Simulation summary

At the r2SCAN-D4//ωB97X-D3(BJ) level, gaseous MoCl4(OH) (name: tetrachloro(hydroxo)molybdenum) (remark: not checked against measurements) shows a vertical ionization energy of 8.82 eV, an adiabatic ionization energy of 8.73 eV, a vertical electron affinity of 3.30 eV, an adiabatic electron affinity of 3.69 eV and an anion vertical detachment energy of 3.82 eV.

According to r²SCAN, an O atom (bonded to 3 In; 3.47 Å from the defect) at interstitial H (charge -1; as H on metal; nearest metals In at 1.9 Å, Ga at 2.0 Å, Zn at 2.6 Å, Ga at 3.1 Å and Zn at 3.4 Å) in amorphous form of InGaZnO4 (remark: not checked against measurements; a learned potential made the glass; usually not the lowest form at this charge; without the cell's charged background, about 0.2 eV higher per unit of positive charge; with the core hole its sign may differ) has an initial-state O 1s binding-energy shift (relative to its element's mean in the defect-free film) of -0.06 eV and an initial-state O 1s binding-energy shift (relative to the same atom without the defect) of -0.19 eV.

At the HSE06 ΔSCF on r2SCAN geometries level, a Zn atom (neighbours O at 1.87, 1.91 and 1.97 Å; nearest metal Ga at 2.88 Å; 2.3 Å from the defect) at an O vacancy (charge +2; the missing O was bonded to 1 Ga and 3 Zn; nearest metals Zn at 2.1 Å, Zn at 2.2 Å, Zn at 2.3 Å, Ga at 2.4 Å and Zn at 3.5 Å) in amorphous oxide of Ga and Zn in the atomic ratio 1:5 (remark: not checked against measurements; a learned potential made the glass; includes a lasting rearrangement of the glass; without the cell's charged background, about 0.2 eV higher per unit of positive charge) shows a core-level Zn 2p binding-energy shift (relative to its element's mean in the defect-free film) of 1.20 eV.

According to PBE0-D3(BJ)/SMD//B3LYP-D4, the aqueous reaction H3PO4 + In(OH)2(OGa(OH)2(H2O))(H2O) → P(O)(OH)2(OIn(OH)2(H2O)) + Ga(OH)3(H2O) (un-ionized molecules at 1 M in pure water, without explicit solvation) (remark: checked against only a few measurements) has a Gibbs energy of reaction at 25 °C of -9.1 kJ/mol.

According to rev-vdW-DF2, the surface reaction BH2_ads → BH_ads + H_ads on single-crystal Mo(111) (remark: this method missed its lab check) has an activation barrier from the adsorbed reactant of 0.47 eV.

According to HSE06-D3(BJ)//r2SCAN+rVV10, the reaction N-H* + SiH2Cl2 → N-SiH2Cl* + HCl (first ligand exchange) on Si(100)-(2×1), NH2 + H on every dimer, non-alternating (all NH2 on the same side of the dimer row) (surface supercell of 1.18 nm²) (remark: not checked against measurements) has an adsorption energy before reaction (negative if bound) of -0.39 eV, a reaction energy (from the separated reactants to the separated products) of 0.02 eV, a reaction energy (from the separated reactants to the separated products, at the best site found) of -0.06 eV, a reaction energy (from the separated reactants to the adsorbed products, before desorption) of -0.31 eV and a desorption energy of the gaseous product of 0.32 eV.

According to optB88-vdW//rev-vdW-DF2, AlH3I adsorbed on Al-terminated γ-TiAl(110) (remark: the same calculation in rev-vdW-DF2 missed its lab check; a bond is so stretched that an adsorbate may be little more than its pieces) has a formation energy (against Al(s), HI(g) and H2(g)) of -2.73 eV.

At the rev-vdW-DF2 level, the reaction Ni(iPr-dad)* → Ni(CH3CH(CH3)NCHCNCH(CH3)CH3)* + H* on Si-terminated NiSi2(111) (iPr-dad: 1,4-diisopropyl-1,4-diazabutadiene) shows a C-H distance in the transition state (breaking bond) of 1.55 Å, a magnitude of the transition state's imaginary frequency (rigid slab) of 933 cm-1, a net Bader charge on the adsorbate in the transition state of -1.47 e and a zero-point correction to the forward barrier of -0.18 eV.

At the HISS level, a dangling bond of N3≡Ga• type near the SiO2 interface with both polar faces of GaN (0.7 Å into the GaN from interface 1, the Ga face, (0001), of GaN against SiO2, total charge 0, reaction: among the atoms of Ga• + HF, a step that breaks N-Ga, Ga-F and O-H and forms Ga-H, Ga-F and Ga-O) (remark: one path at one site in one model; a more direct path may be much lower; more than one step, with one saddle converged; not checked against measurements) shows a forward barrier of 2.02 eV and a reverse barrier of 0.73 eV.

According to rev-vdW-DF2 on r2SCAN+rVV10 geometries, the reaction Al-O + HCl → Al-Cl + H-O of one molecule with one Al-O bond in amorphous Al2O3 network (minimum over the sampled bonds of this type) (remark: the same calculation in r2SCAN+rVV10 missed its lab check on reaction energies; a learned potential made the glass; the search is unsure in glasses with a metal; the attacked bond doesn't fully break) has a reaction energy (from the free gas and the empty glass, negative if favourable) of -0.31 eV.

At the r2SCAN+rVV10 level, a shorted capacitor of wurtzite AlN (0001) between N-ended TiN(111) electrodes (8 cation planes thick, rock-salt TiN strained to fit the film, abrupt single-domain model, planes counted from the interface that the polarization points away from) (remark: not checked against measurements; an electrode reconstructed) shows a mean cation Bader charge in cation plane 1 of 2.40 e, a mean cation Bader charge in cation plane 2 of 2.39 e, a mean cation Bader charge in cation plane 3 of 2.40 e, a mean cation Bader charge in cation plane 4 of 2.40 e, a mean cation Bader charge in cation plane 5 of 2.40 e and a mean cation Bader charge in cation plane 6 of 2.40 e.

At the LAK with a full core hole on r2SCAN geometries level, an O atom (neighbours Ga at 1.83 Å (which has 4 O), Ga at 1.83 Å (4 O), In at 2.11 Å (6 O)) in amorphous In-Ga oxide (In:Ga = 1:1) (defect-free, quenched sample 1, 1 eV broadening, energy scale calibrated to ZnO's measured peak) (remark: such values missed their lab check; a learned potential made the glass) shows an onset of the O K-edge absorption (where the cross-section reaches 0.25 Mb) of 532.78 eV, a centroid of the O K-edge absorption (over 528 to 548 eV) of 538.62 eV, a peak energy of the O K-edge absorption (1st of 2 peaks) of 534.8 eV and a peak energy of the O K-edge absorption (2nd of 2 peaks) of 537.4 eV.